Compound	Symmetry	System	Method	Remark	Result
VMnPd2 intermetallic	I4/mmm	-	DFT (r2SCAN)	-	volumetric mass density 9.10 g/cm^3; energy above the convex hull of competing phases 19 meV atom⁻¹; E_coh per atom 4.41 eV/atom; density of states at the Fermi level 0.81 per eV per atom
silver niobium selenide (AgNbSe2)	P63/mmc	-	DFT (r2SCAN)	-	mean atomic volume 20.0 Å^3/atom
yttrium copper arsenide (YCuAs)	Pnma	-	DFT (r2SCAN)	-	volumetric mass density 6.84 g/cm^3; energy above the convex hull of competing phases 329 meV atom⁻¹; E_coh per atom 4.51 eV/atom; density of states at the Fermi level 0.47 per eV per atom
RbNi4O8	P21/m	-	r2SCAN+rVV10	the magnetic order is undecided	total magnetic moment per atom 0.08 μ_B/atom
PdSeS	P21	gap: HSE06, wavelength: 2000, thickness: 500	r2SCAN+rVV10 with independent particles and HSE06's gap, at 2000 nm	-	refractive index at 2000 nm (for photon energies below the direct gap) 3.38; refractive-index anisotropy Δn at 2000 nm (when below the direct energy gap) 0.938
sodium bismuth magnesium oxide (Na3BiMg2O6)	C2/m	-	DFT (r2SCAN)	-	ΔEf -1.95 eV/atom
thallium calcium chloride (TlCaCl3)	Cmcm	-	DD-RSH-CAM with spin-orbit coupling	-	computed Eg 6.01 eV
cesium molybdenum bromide (Cs3Mo2Br9)	R3m	-	DFT (r2SCAN)	-	volumetric mass density 4.40 g/cm^3; E_coh per atom 3.19 eV/atom
K3Au3Bi2	R-3m	-	hybrid DFT (HSE06)	-	computed Eg 1.20 eV
potassium indium bromide (KInBr2)	P4/mmm	-	hybrid DFT (HSE06)	-	computed Eg 2.12 eV
NpCu2Ge2	I4/mmm	-	DFT (PBE)	-	computed Eg 0.00 eV
YCd2	P4/mmm	-	DFT (r2SCAN)	-	computed Eg 0.00 eV
GaSr2GeN	P21/m	-	DFT (r2SCAN)	-	mean atomic volume 23.4 Å^3/atom
Fe3SbO12As2	P1	-	r2SCAN+U	-	mean atomic volume 12.1 Å^3/atom
HfCl	R-3m	-	DFT (PBE)	-	total magnetic moment per atom 0.00 μ_B/atom
KMn2F7	P-1	-	DFT (PBE)	-	volumetric mass density 2.95 g/cm^3; energy above the convex hull of competing phases 3 meV atom⁻¹; E_coh per atom 4.24 eV/atom
NaNbTe2	P63/mmc	-	DFT (PBEsol)	-	computed minimum vertical gap between the valence and conduction bands 1.02 eV
iron chloride (Fe3Cl8)	P-3m1	-	r2SCAN+rVV10	-	volumetric mass density 3.12 g/cm^3; energy above the convex hull of competing phases 4 meV atom⁻¹; E_coh per atom 3.45 eV/atom; density of states at the Fermi level 0.38 per eV per atom
cesium silver lutetium chloride (Cs2AgLuCl6)	Fm-3m	-	DFT (r2SCAN)	-	mean atomic volume 30.1 Å^3/atom
NbSiN3	P3m1	-	r2SCAN+rVV10	-	mean atomic volume 11.6 Å^3/atom
copper oxide (Cu7O8)	Immm	-	DFT (r2SCAN)	-	volumetric mass density 5.21 g/cm^3; energy above the convex hull of competing phases 58 meV atom⁻¹; E_coh per atom 3.99 eV/atom; density of states at the Fermi level 0.30 per eV per atom
La2Pd2CuAl5 intermetallic	Ibam	-	DFT (r2SCAN)	-	computed Eg 0.00 eV
cesium actinium fluoride (Cs3AcF6)	R-3	-	DFT (r2SCAN)	-	total magnetic moment per atom 0.00 μ_B/atom
barium neodymium aluminum oxide (Ba2NdAlO5)	P21	-	hybrid DFT (HSE06)	-	ΔEf -3.07 eV/atom